Calculated properties

compound	space group	theory	result
Ca5Ag4Al	P4/mmm	r²SCAN	Al-site V$_{zz}$ -1.52 ×10²¹ V/m²; Al quadrupolar asymmetry parameter η$_{Q}$ 0.00; abs(C$_{Q}$) for Al 5.39 MHz; highest ν$_{NQR}$(Al) 1.62 MHz
K2Sr2TeO6	C2/m	r²SCAN	K-site V$_{zz}$ -4.67 ×10²¹ V/m²; K quadrupolar asymmetry parameter η$_{Q}$ 0.04; abs(C$_{Q}$) for K 6.81 MHz; highest ν$_{NQR}$(K) 3.40 MHz; Sr-site V$_{zz}$ 10.7 ×10²¹ V/m²; Sr quadrupolar asymmetry parameter η$_{Q}$ 0.32
Zr$_{2}$CoRh	Pmn2$_{1}$	r²SCAN	Co-site V$_{zz}$ 2.74 ×10²¹ V/m²; Co quadrupolar asymmetry parameter η$_{Q}$ 0.53; abs(C$_{Q}$) for Co 27.8 MHz; highest ν$_{NQR}$(Co) 5.79 MHz; Rh-site V$_{zz}$ -6.08 ×10²¹ V/m²; Rh quadrupolar asymmetry parameter η$_{Q}$ 0.63
Ca$_{4}$SiN	Cmcm	r2SCAN+rVV10	Si-site V$_{zz}$ 2.95 ×10²¹ V/m²; Si quadrupolar asymmetry parameter η$_{Q}$ 0.37; N-site V$_{zz}$ -0.69 ×10²¹ V/m²; N quadrupolar asymmetry parameter η$_{Q}$ 0.91; abs(C$_{Q}$) for N 0.340 MHz; highest ν$_{NQR}$(N) 0.333 MHz
SrZrZn$_{4}$	P6/mmm	r²SCAN	Sr-site V$_{zz}$ -8.28 ×10²¹ V/m²; Sr quadrupolar asymmetry parameter η$_{Q}$ 0.00; abs(C$_{Q}$) for Sr 61.0 MHz; highest ν$_{NQR}$(Sr) 10.2 MHz; Zr-site V$_{zz}$ 0.94 ×10²¹ V/m²; Zr quadrupolar asymmetry parameter η$_{Q}$ 0.00
Nb$_{3}$O$_{2}$Cl$_{5}$	Pnnm	r²SCAN	O-site V$_{zz}$ 0.91 ×10²¹ V/m²; O quadrupolar asymmetry parameter η$_{Q}$ 0.63; abs(C$_{Q}$) for O 0.564 MHz; highest ν$_{NQR}$(O) 0.159 MHz
NiPtAu	I4mm	r²SCAN	Ni-site V$_{zz}$ 4.81 ×10²¹ V/m²; Ni quadrupolar asymmetry parameter η$_{Q}$ 0.00; abs(C$_{Q}$) for Ni 18.8 MHz; highest ν$_{NQR}$(Ni) 9.42 MHz
La2Ru4Ge3P	P4mm	r²SCAN	P-site V$_{zz}$ 3.40 ×10²¹ V/m²; P quadrupolar asymmetry parameter η$_{Q}$ 0.00
TiSnF$_{6}$	C2/m	r²SCAN	Ti-site V$_{zz}$ -0.21 ×10²¹ V/m²; Ti quadrupolar asymmetry parameter η$_{Q}$ 0.05; abs(C$_{Q}$) for Ti 1.26 MHz; highest ν$_{NQR}$(Ti) 0.271 MHz; Sn-site V$_{zz}$ 0.95 ×10²¹ V/m²; Sn quadrupolar asymmetry parameter η$_{Q}$ 0.36
Zr$_{2}$TiCu	P4/mmm	r²SCAN	Zr-site V$_{zz}$ -2.23 ×10²¹ V/m²; Zr quadrupolar asymmetry parameter η$_{Q}$ 0.00; abs(C$_{Q}$) for Zr 9.51 MHz; highest ν$_{NQR}$(Zr) 2.85 MHz; Ti-site V$_{zz}$ -0.51 ×10²¹ V/m²; Ti quadrupolar asymmetry parameter η$_{Q}$ 0.00
AgAu2Zn	Cmmm	r²SCAN	Ag-site V$_{zz}$ -2.35 ×10²¹ V/m²; Ag quadrupolar asymmetry parameter η$_{Q}$ 0.88; Zn-site V$_{zz}$ -1.10 ×10²¹ V/m²; Zn quadrupolar asymmetry parameter η$_{Q}$ 0.94; abs(C$_{Q}$) for Zn 3.23 MHz; highest ν$_{NQR}$(Zn) 0.863 MHz
Sr$_{10}$Al$_{4}$Si$_{6}$O	Immm	r²SCAN	Al-site V$_{zz}$ 2.53 ×10²¹ V/m²; Al quadrupolar asymmetry parameter η$_{Q}$ 0.19; abs(C$_{Q}$) for Al 8.98 MHz; highest ν$_{NQR}$(Al) 2.67 MHz; O-site V$_{zz}$ 4.43 ×10²¹ V/m²; O quadrupolar asymmetry parameter η$_{Q}$ 0.69
Mg4Pd2Ag	R-3m	r²SCAN	Pd-site V$_{zz}$ 0.52 ×10²¹ V/m²; Pd quadrupolar asymmetry parameter η$_{Q}$ 0.00; abs(C$_{Q}$) for Pd 8.31 MHz; highest ν$_{NQR}$(Pd) 2.49 MHz; Ag-site V$_{zz}$ 1.04 ×10²¹ V/m²; Ag quadrupolar asymmetry parameter η$_{Q}$ 0.00
SrGeV$_{2}$O$_{8}$	C2/c	r²SCAN	Sr-site V$_{zz}$ -5.80 ×10²¹ V/m²; Sr quadrupolar asymmetry parameter η$_{Q}$ 0.30; abs(C$_{Q}$) for Sr 42.8 MHz; highest ν$_{NQR}$(Sr) 7.08 MHz; Ge-site V$_{zz}$ 2.50 ×10²¹ V/m²; Ge quadrupolar asymmetry parameter η$_{Q}$ 0.28
Ba$_{2}$Co(AsO$_{4}$)$_{2}$	P$\bar{1}$	r2SCAN+U	Ba-site V$_{zz}$ 7.02 ×10²¹ V/m²; Ba quadrupolar asymmetry parameter η$_{Q}$ 0.76; abs(C$_{Q}$) for Ba 40.0 MHz; highest ν$_{NQR}$(Ba) 21.9 MHz; Co-site V$_{zz}$ -9.74 ×10²¹ V/m²; Co quadrupolar asymmetry parameter η$_{Q}$ 0.58
GaAl$_{2}$Sb$_{3}$	Cc	r2SCAN+rVV10	Ga-site V$_{zz}$ -0.17 ×10²¹ V/m²; Ga quadrupolar asymmetry parameter η$_{Q}$ 0.64; abs(C$_{Q}$) for Ga 0.703 MHz; highest ν$_{NQR}$(Ga) 0.374 MHz
SrMgPt	P4/nmm	r²SCAN	Sr-site V$_{zz}$ 0.98 ×10²¹ V/m²; Sr quadrupolar asymmetry parameter η$_{Q}$ 0.00; abs(C$_{Q}$) for Sr 7.20 MHz; highest ν$_{NQR}$(Sr) 1.20 MHz; Mg-site V$_{zz}$ 0.25 ×10²¹ V/m²; Mg quadrupolar asymmetry parameter η$_{Q}$ 0.00
K$_{2}$P	R$\bar{3}$m	r2SCAN+rVV10	P-site V$_{zz}$ 10.6 ×10²¹ V/m²; P quadrupolar asymmetry parameter η$_{Q}$ 0.00
Nb$_{4}$Co$_{2}$In$_{5}$	P2/m	r²SCAN	Co-site V$_{zz}$ -4.99 ×10²¹ V/m²; Co quadrupolar asymmetry parameter η$_{Q}$ 0.99; abs(C$_{Q}$) for Co 50.7 MHz; highest ν$_{NQR}$(Co) 9.72 MHz
FrAuGa	Cmce	r²SCAN	Fr-site V$_{zz}$ -9.93 ×10²¹ V/m²; Fr quadrupolar asymmetry parameter η$_{Q}$ 0.17; Ga-site V$_{zz}$ 12.0 ×10²¹ V/m²; Ga quadrupolar asymmetry parameter η$_{Q}$ 0.89; abs(C$_{Q}$) for Ga 49.7 MHz; highest ν$_{NQR}$(Ga) 27.9 MHz
Y$_{2}$Ni$_{2}$Al	Cmmm	r²SCAN	Y-site V$_{zz}$ -2.39 ×10²¹ V/m²; Y quadrupolar asymmetry parameter η$_{Q}$ 0.52; Ni-site V$_{zz}$ 4.99 ×10²¹ V/m²; Ni quadrupolar asymmetry parameter η$_{Q}$ 0.92; abs(C$_{Q}$) for Ni 19.5 MHz; highest ν$_{NQR}$(Ni) 11.1 MHz
Hf$_{2}$Zr$_{4}$C$_{3}$Sb$_{3}$	C2/c	r²SCAN	Hf-site V$_{zz}$ 6.96 ×10²¹ V/m²; Hf quadrupolar asymmetry parameter η$_{Q}$ 0.06; abs(C$_{Q}$) for Hf 568 MHz; highest ν$_{NQR}$(Hf) 122 MHz
Na$_{2}$RaSn	Pmmn	r²SCAN	Na-site V$_{zz}$ 1.57 ×10²¹ V/m²; Na quadrupolar asymmetry parameter η$_{Q}$ 0.27; abs(C$_{Q}$) for Na 3.95 MHz; highest ν$_{NQR}$(Na) 2.00 MHz; Ra-site V$_{zz}$ -9.83 ×10²¹ V/m²; Ra quadrupolar asymmetry parameter η$_{Q}$ 0.07
HgInTeI	P3m1	r2SCAN+rVV10	In-site V$_{zz}$ -10.6 ×10²¹ V/m²; In quadrupolar asymmetry parameter η$_{Q}$ 0.00; abs(C$_{Q}$) for In 198 MHz; highest ν$_{NQR}$(In) 33.0 MHz; Te-site V$_{zz}$ -13.1 ×10²¹ V/m²; Te quadrupolar asymmetry parameter η$_{Q}$ 0.00